Simulation summary

Compound & Theory & Remark & Result \\
\hline
zinc-doped GaAs with a dopant concentration of 10^18.8 cm⁻³, annealed at 475 °C after growth at 600 °C, an anion share of 0.33 and a hydrogen partial pressure of 10^−1 bar & HSE (33% exact exchange) with charged-cell correction & - & acceptor level E$_A$ 0.0236 eV \\
Si, doped with 10^16 cm⁻³ In, grown at 1200 °C & HSE (25% exact exchange in Si, 33% in Ge) & - & acceptor level E$_A$ 0.131 eV \\
CuGaSe2, doped with 10^16.2 cm⁻³ Zn, grown at 580 °C with anion share 1 and copper share 1 & our DFT code (r2SCAN) & - & acceptor level E$_A$ 0.0408 eV; log10 of the compensating charge concentration in cm⁻³ 18.41; dopant supersaturation -0.916 eV \\
10^18 cm⁻³ Li-doped Cu$_2$O from growth at 750 °C and anion share 0.8 & VASP (PBEsol with hybrid band edges) & - & acceptor level E$_A$ 0.145 eV; log10 of the compensating charge concentration in cm⁻³ 18.73; solid solubility as log10(atoms/cm³) 20.71; dopant supersaturation -0.550 eV \\
400 °C-annealed ZnTe with a CdTe content of 10% and phosphorus doping of 10^19 cm⁻³ (growth conditions: 950 °C, anion share 0.15, 10^0 bar hydrogen) & HSE (33% exact exchange) with PBEsol spin-orbit shift & - & acceptor level E$_A$ 0.0452 eV \\
GeO2, doped with 10^16.3 cm⁻³ Al, grown at 600 °C with anion share 1 and 10^0 bar of hydrogen & VASP (PBEsol) & hydrogen from H2 or its compound with the anion, whichever gives it the lower chemical potential & acceptor level E$_A$ 0.112 eV \\
magnesium-doped CuScO$_2$ with a dopant concentration of 10^19.3 cm⁻³, annealed at 550 °C after growth at 550 °C, an anion share of 0.53, a copper share of 1 and a hydrogen partial pressure of 10^−1.5 bar & VASP (PBEsol) & hydrogen from H2 or its compound with the anion, whichever gives it the lower chemical potential & acceptor level E$_A$ 0.256 eV \\
magnesium-doped c-GaN with a doping level of 10^15.7 cm⁻³, grown in 10^−1 bar of hydrogen at 800 °C (anion share 1) and post-annealed at 800 °C & HSE (33% exact exchange) & hydrogen from H2 or its compound with the anion, whichever gives it the lower chemical potential & acceptor level E$_A$ 0.351 eV \\
10^18.15 cm⁻³ P-doped ZnTe from growth at 750 °C and anion share 0.42 & HSE (33% exchange) with PBEsol spin-orbit shift & - & acceptor level E$_A$ 0.0447 eV \\
cubic AlN crystal with 10^19 magnesium atoms per cubic centimeter, grown at a temperature of 1400 °C and an anion share of 0.7 & VASP (PBEsol) & - & acceptor level E$_A$ 0.252 eV \\
germanium (dopant: gallium, concentration: 10^20.3 atoms/cm³, growth temperature: 750 °C) & HSE (25% exact exchange in Si, 33% in Ge) & - & acceptor level E$_A$ 0.00983 eV \\
900 °C-grown Si_(1−x)Ge_x:Ga (x = 8%, Ga concentration 10^19.5 cm⁻³) & HSE (25% exact exchange in Si, 33% in Ge) & - & acceptor level E$_A$ 0.0480 eV \\
lithium-doped ZnO with a dopant concentration of 10^17.8 cm⁻³, annealed at 750 °C after growth at 800 °C, an anion share of 1 and a hydrogen partial pressure of 10^−1 bar & VASP (PBEsol with hybrid band edges) & hydrogen from H2 or its compound with the anion, whichever gives it the lower chemical potential & acceptor level E$_A$ 0.400 eV \\
10^20.64 cm⁻³ Ta-doped WSe$_2$ from growth at 900 °C and anion share 0.6 & HSE06 with charged-cell correction & - & acceptor level E$_A$ 0.151 eV \\
Mg-doped CuGaO$_2$ (10^20.7 cm⁻³) grown at 700 °C with an anion share of 0.7 and a Cu share of 1 & HSE06 with PBEsol spin-orbit and vibrational shifts & - & acceptor level E$_A$ 0.452 eV \\
AlN–3% GaN solid solution with 10^15.8 cm⁻³ Mg doping, grown at 1100 °C (anion share 1) & VASP (PBEsol with hybrid band edges) & - & acceptor level E$_A$ 1.20 eV \\
GaAs, doped with 10^19.2 cm⁻³ Be, grown at 900 °C with anion share 0.7 and 10^−1 bar of hydrogen, annealed at 400 °C & HSE (33% exact exchange) with PBEsol spin-orbit shift & - & acceptor level E$_A$ 0.0205 eV \\
550 °C-annealed WS$_2$ with a MoS$_2$ content of 30% and niobium doping of 10^19.5 cm⁻³ (growth conditions: 900 °C, anion share 1, 10^−4 bar hydrogen) & HSE06 with charged-cell correction & hydrogen from H2 or its compound with the anion, whichever gives it the lower chemical potential & acceptor level E$_A$ 0.174 eV \\
Si with 25% Ge, doped with 10^19.6 cm⁻³ Al, grown at 900 °C with 10^−1 bar of hydrogen, annealed at 300 °C & HSE (25% exact exchange in Si, 33% in Ge) & - & acceptor level E$_A$ 0.0328 eV \\
aluminum-doped 4H-SiC with a doping concentration of 10^19.2 cm⁻³, grown at 2000 °C and anion share 1 & HSE06 with charged-cell correction & - & acceptor level E$_A$ 0.213 eV \\
K-doped CuAlS$_2$ (10^18.8 cm⁻³) grown at 650 °C with an anion share of 1 and a Cu share of 0.5 & VASP (PBEsol) & - & acceptor level E$_A$ 0.215 eV; log10 of the compensating charge concentration in cm⁻³ 14.94; dopant supersaturation 1.14 eV \\
magnesium-doped Ga$_2$O$_3$ with a dopant concentration of 10^16 cm⁻³, annealed at 750 °C after growth at 750 °C, an anion share of 1 and a hydrogen partial pressure of 10^0 bar & our DFT code (r2SCAN) & hydrogen from H2 or its compound with the anion, whichever gives it the lower chemical potential & acceptor level E$_A$ 0.385 eV \\
10^20.7 cm⁻³ Nb-doped WS$_2$ from growth at 1100 °C and anion share 0.8 & HSE06 with PBEsol spin-orbit shift & - & acceptor level E$_A$ 0.177 eV \\
cubic GaN with 30% cubic AlN, doped with 10^16 cm⁻³ Mg, grown at 800 °C with anion share 1 and 10^0 bar of hydrogen & VASP (PBEsol with hybrid band edges) & hydrogen from H2 or its compound with the anion, whichever gives it the lower chemical potential & acceptor level E$_A$ 0.222 eV \\